Q: What does GFN1-xTB (tight binding) give for a two-dimensional (2D) nanosheet of MoS₂ (+1.6% biaxial strain in its plane) (remark: without LO-TO splitting)?
A: The highest Γ-point phonon frequency is 400 cm-1.

Q: What does SevenNet-0 (machine-learned potential) give for Sr₂SiN₂Cl₂ [C2/m, #12] (remark: without LO-TO splitting)?
A: The highest Γ-point phonon frequency is 1057 cm-1.

Q: What does PBE give for Ge3Si [R-3m] (+1% biaxial strain in the (0001) plane) (remark: without LO-TO splitting)?
A: The highest Γ-point phonon frequency is 448 cm-1.

Task: estimate the PBE result for FeSbAs [Pmn21] (+1% biaxial strain in the (001) plane, other dimensions held) (remark: without LO-TO splitting).
Answer: highest Γ-point phonon frequency 286 cm-1